DFT-HSE06 gives a (11-20)-oriented intermetallic Sc₄Pd₂AuIn surface [R-3m] (11.8 Å film) a D(E) averaged from about 0.2 eV below to about 0.2 eV above EF of 0.540 states/eV per atom.
PET-OMat-S (machine-learned potential) predicts that Co substituting for Hf in Hf2S [P63/mmc] (1 in 16) has a substitutional energy of 1.54 eV.
r²SCAN+SOC predicts that SrTa3O6 [R3m] has a D(E) averaged from about 0.4 eV below to about 0.4 eV above EF of 0.389 states/eV per atom.
PET-OMat-S (machine-learned potential) gives a (110)-oriented rocksalt tin arsenide surface (4.0 Å film) a surface energy of 0.27 J/m2.
r²SCAN+D3(BJ) predicts that I₂PdTe [P2₁/m] has an E_f of -0.45 eV atom⁻¹.
PET-OMat-S (machine-learned potential) gives a mercury-for-indium substitution in Gd₃InO₆ (gadolinium indium oxide) [Cmc2₁] (1 in 4) a substitutional energy of 2.85 eV.
DFT-PBEsol predicts that a neutral gadolinium vacancy (site 3 of 4) in Ba₃Gd₄O₉ (barium gadolinium oxide) [R3] (32-atom cell, from the pure elements) has a defect formation energy of 11.32 eV.
DFT-HSE06 predicts that CoNi2Sb [P4/mmm] has a C33 of 311.7 GPa, a C44 of 97.88 GPa and a Poisson's ratio (Voigt–Reuss–Hill average) of 0.309.
HSE06+D3 predicts that ordered Hf₀.₂₅Zr₀.₅Ti₀.₂₅S₂ [Pm] has a calculated energy band gap of 1.45 eV.
r²SCAN+rVV10+SOC predicts that Cs substituting for Ba in BaW2O6 [C2/m] (1 in 4) (remark: doubtful: it includes the strain energy of another functional's geometry) has a substitutional energy of 4.48 eV.
r²SCAN+SOC gives a (110)-oriented surface of Hf₂ZrC₃ (hafnium zirconium carbide) [I4/mmm] (4.6 Å film) a D(E) averaged from about 0.2 eV below to about 0.2 eV above EF of 0.078 states/eV per atom.
DFT-r2SCAN predicts that Sc₃NiGa₃Ge₂ (scandium nickel gallium germanide) [P31m] has a D(E) averaged from about 0.4 eV below to about 0.4 eV above EF of 0.460 states/eV per atom.